Crystal & Space group & Case & Theory & Remark & Result \\
\hline
rhombohedral Bi$_3$Te$_6$Y & No. 166 & - & r2SCAN+rVV10 & - & volume per atom 35.1 Å3/atom \\
SrRh2O4 & P21/m & - & harmonic phonons in HSE06 (as a correction to r2SCAN's) & - & per-axis RMS thermal displacement of Sr atoms at 298 K from HSE06 0.081 Å; HSE06 Sr-projected mean phonon frequency 141 1/cm \\
tetragonal CaCo$_2$Si$_2$ & No. 139 & - & r²SCAN & - & line resistivity at 8 nm linewidth and 300 K (square cross-section, r2SCAN) 21.2 μΩ-cm \\
AuRhS2 & Pmmm & - & r²SCAN & the magnetic order is undecided & net magnetization 0.00 μB/atom \\
β-gallium(II) sulfide & No. 194 & - & PBEsol, with HSE06's band energies & - & relative contribution of acoustic phonons to the resistivity for conduction electrons, to the nearest 5 per cent 10 %; electron transport lifetime τ$_{tr}$ 13 fs; best-axis electron mobility from a full-matrix-element calculation 50 cm²/(V s); abs(S) at n$_e$ = 10¹⁸ cm⁻³ (same model) 570 μV/K; electron density-of-states effective mass (HSE06) 2.78 m_0; basal-plane electron mobility (tetragonal, trigonal or hexagonal crystal) 50 cm²/(V s) \\
tetragonal AsBaGeSbSn & No. 77 & - & HSE & - & calculated E$_g$^dir 0.73 eV; ρ 5.50 g/cm3; energy relative to competing phases 71 meV atom⁻¹ \\
orthorhombic CrPd$_2$ & No. 71 & j: 0.2, double counting: fixed, bands: r2scan, kelvin: 600 & r2SCAN+DMFT at 600 K with J = 0.2 eV and a fixed double counting & with mostly assumed scattering & paramagnetic-state electron thermal conductivity at 600 K from dynamical mean-field theory 35.1 W/mK \\
CoTi4N3 & P63/mmc & - & r²SCAN & the magnetic order is undecided & net magnetization 0.00 μB/atom \\
tetragonal bismuth pyrotitanate & No. 92 & - & r2SCANh & - & net magnetization 0.00 μB/atom \\
AgMgF5 & C2/c & - & HSE & - & calculated electronic band gap 3.26 eV \\
Ca2TiNbO6 & P21/c & - & G₀W₀@r2SCAN & - & band narrowing at E$_F$ from r2SCAN to G0W0 11 %; occupied bandwidth from G₀W₀ on top of r²SCAN 0.51 eV; quasiparticle renormalization factor Z at E$_F$ from G₀W₀ on top of r²SCAN 0.56 \\
YSiS & P3m1 & wavelength: 633, thickness: 10 & PBEsol, from the optical spectrum & - & intraband plasma frequency 3.17 eV \\
orthorhombic AlMg$_2$Na$_2$O$_{12}$P$_3$ & No. 45 & - & r²SCAN & - & formation energy from the elements -2.71 eV atom⁻¹ \\
ScTi2Os3 & P4/mmm & (103) surface & GGA-PBEsol & - & specific surface energy 2.93 J/m^2 \\
rhombohedral AlCaN$_8$Zr$_6$ & No. 160 & - & r²SCAN & - & volume per atom 12.2 Å3/atom \\
NaGdMnTiO$_6$ & Pc, #7 & - & r²SCAN & - & formation energy from the elements -2.89 eV atom⁻¹ \\
Ba3Sb2As2 & Fdd2 & - & r2SCAN+rVV10 & - & formation energy from the elements -1.13 eV atom⁻¹ \\
rhombohedral AlCrO$_3$ & No. 161 & - & r2SCAN+U & - & bulk modulus K 242 GPa \\
K3NaMg2Si2O8 & Pca21 & - & r2SCAN+rVV10, from the elastic constants & - & polycrystalline longitudinal sound velocity 6.37 km/s; polycrystalline shear wave velocity v$_s$ 3.60 km/s; Θ$_D$ (elastic) 494 K \\
Ni14O15 & C2/m & (11-1) surface & r²SCAN & - & workfunction 4.99 eV \\
monoclinic O$_6$Se$_2$Si & No. 14 & - & r²SCAN & - & net magnetization 0.00 μB/atom \\
rhombohedral As$_3$Sc$_4$Te & No. 166 & - & GGA-PBEsol & - & ρ 5.29 g/cm3; energy relative to competing phases 2 meV atom⁻¹; DOS(E$_F$) 0.27 per eV per atom \\
monoclinic CdCu$_2$S$_2$SiTe$_2$ & No. 5 & - & r²SCAN & - & net magnetization 0.00 μB/atom \\
alpha-tin(II) selenide & - & - & perturbation theory (r2SCAN) & - & electronic relative permittivity ε$_{el}$ provided to AMSET 15.0 \\